formula  system  theory  remark  result
In₂O₃ (amorphous)  reaction In-O + NH3 → In-NH2 + H-O of one molecule with one In-O bond, at one 2.15 Å bond picked for a low product, with the attacked In bonded to 6 O, and the leaving O to 4 In at angles of 95°, 103° and 124° to the bond  r²SCAN+rVV10  a learned potential made the glass  zero-point shift in the energy of the molecular precursor state at the bond (free gas and empty glass as reference) 0.13 eV
GeSe₂ (amorphous)  reaction Ge-Se + HBr → Ge-Br + H-Se of one molecule with one Ge-Se bond, at one 2.44 Å bond picked for a low product, with the attacked Ge bonded to 2 Se, and the leaving Se to 2 Ge at an angle of 94° to the bond  r²SCAN+rVV10  a learned potential made the glass  zero-point shift in the energy of the molecular precursor state at the bond (free gas and empty glass as reference) 0.02 eV; change in zero-point energy on reaction (from the free molecule and the empty glass) 0.06 eV
GeS₂ (amorphous)  reaction Ge-S + H2S → Ge-SH + H-S of one molecule with one Ge-S bond, at one 2.14 Å bond picked for a low transition state, with the attacked Ge bonded to 3 S, and the leaving S to 2 Ge at an angle of 100° to the bond  r²SCAN+rVV10  a learned potential made the glass  zero-point shift in the energy of the molecular precursor state at the bond (free gas and empty glass as reference) 0.09 eV
Al₃O₃N (amorphous)  reaction Al-O + H2 → Al-H + H-O of one molecule with one Al-O bond, at one 1.79 Å bond picked as typical, with the attacked Al bonded to 2 O and 2 N, and the leaving O to 3 Al at angles of 119° and 139° to the bond  r²SCAN+rVV10  a learned potential made the glass  zero-point shift in the energy of the molecular precursor state at the bond (free gas and empty glass as reference) 0.24 eV
Si-rich a-SiN:H with 13 at.% H (Si₅₂N₅₆H₁₆ model)  reaction Si-Si + H2 → Si-H + H-Si of one molecule with one Si-Si bond, at one 2.37 Å bond picked as typical, with the attacked Si bonded to 2 N and 2 Si, and the leaving Si to 1 H, 2 N and 1 Si at angles of 100°, 114° and 119° to the bond  r²SCAN+rVV10  the glass is a bond-switching model  zero-point shift in the energy of the molecular precursor state at the bond (free gas and empty glass as reference) 0.06 eV; change in zero-point energy on reaction (from the free molecule and the empty glass) 0.19 eV
HfSiO₄ (amorphous)  reaction Hf-O + H2S → Hf-SH + H-O of one molecule with one Hf-O bond, at one 2.07 Å bond picked as typical, with the attacked Hf bonded to 6 O, and the leaving O to 1 Si and 2 Hf at angles of 100° and 141° to the bond  r²SCAN+rVV10  a learned potential made the glass  zero-point shift in the energy of the molecular precursor state at the bond (free gas and empty glass as reference) 0.15 eV
Y₂Si₂O₇ (amorphous)  reaction Si-O + HF → Si-F + H-O of one molecule with one Si-O bond, at one 1.67 Å bond picked as typical, with the attacked Si bonded to 4 O, and the leaving O to 2 Si at an angle of 123° to the bond  r²SCAN+rVV10  a learned potential made the glass  zero-point shift in the energy of the molecular precursor state at the bond (free gas and empty glass as reference) 0.05 eV
amorphous Zr2Al2O7  reaction Al-O + H2 → Al-H + H-O of one molecule with one Al-O bond, at one 2.08 Å bond picked as typical, with the attacked Al bonded to 5 O, and the leaving O to 2 Al and 2 Zr at angles of 91°, 94° and 109° to the bond  r²SCAN+rVV10  a learned potential made the glass  zero-point shift in the energy of the molecular precursor state at the bond (free gas and empty glass as reference) 0.20 eV